First-principles data

PBE0 predicts that C3H5NS2 (P-1) (at 3 GPa) has a calculated E_g of 4.35 eV.
DFT (r2SCAN) predicts that AlAu6Co (P4/mmm) (remark: not the ground state; doubtful) has a density of states N(E) averaged over approximately E_F ± 0.4 eV of 0.348 states/eV per atom.
DFT (r2SCAN) gives Ga4PAsSb2 (I-42m) a density of 5.223 g cm⁻³, a mean NN distance of 2.495 Å, a cell length a of 5.850 Å, a unit-cell edge length c of 23.35 Å and a ⟨d⟩ from the Ga site to its 4 NNs of 2.534 Å.
MACE-MPA-0 (machine-learned potential) predicts that LiRuO3 (R3c) has a Hill shear modulus of 67.18 GPa, an aggregate Young's modulus Y (VRH) of 174.4 GPa, an elastic tensor component C11 of 244.6 GPa, an elastic tensor component C12 of 89.97 GPa, an elastic tensor component C13 of 109.8 GPa and an elastic tensor component C33 of 190.6 GPa.
DFT (PBEsol) gives Hf2LiNi3Al2 (P3m1) a density of states N(E) averaged over approximately E_F ± 0.2 eV of 0.618 states/eV per atom.
BEEF-vdW gives ordered Mo2Si0.5Ge0.5 (Pmc21) a density of states N(E) averaged over approximately E_F ± 0.4 eV of 0.840 states/eV per atom.
r²SCAN+rVV10 predicts that Pt2SSe5Ti (P3m1) has an enthalpy of formation of -0.73 eV/atom.
DFT-LDA predicts that aluminium telluride (Al2Te3) (I41md) has a calculated lowest direct bandgap of 1.910 eV. In experiments on Al2Te3 (wurtzite, P63mc), the optical gap is 2.2 eV (300 K).